Calculated properties

Formula	Symmetry	System	Method	Remark	⁶¹Ni anisotropic hyperfine coupling (A∥ − A_iso)/2 [MHz]
sinoite (Si2N2O)	-	nickel on the silicon site, charge 0, spin 2, about C1 symmetry, nucleus: Ni with 1 O at 1.77 Å and 3 N at 1.84 to 1.90 Å, part of the defect and with the most spin	HSE	transition-metal guests' couplings missed their lab check; the orbital term is left out, and may be large	9.01
HfSiO4	I41/amd	Ni on Hf's site, charge -1, spin 3/2, about Cs symmetry, nucleus: Ni with 6 O at 1.99 to 2.13 Å, part of the defect and with the most spin	r2SCAN on HSE06 geometries	transition-metal guests' couplings missed their lab check; the orbital term is left out, and may be large	13.4
rutile GeO2	-	nickel on the germanium site, charge -2, spin 1, about D2h symmetry, nucleus: Ni with 6 O at 1.99 to 2.01 Å, part of the defect and with the most spin	HSE	transition-metal guests' couplings missed their lab check; the orbital term is left out, and may be large	-3.17
3C-SiC	F-43m	Ni on Si's site, 3C polytype, charge +1, spin 1/2, about C3v symmetry, nucleus: Ni with 4 C at 1.92 to 1.93 Å, part of the defect and with the most spin	DD-PBE0 on HSE06 geometries	transition-metal guests' couplings missed their lab check; the orbital term is left out, and may be large	-45.1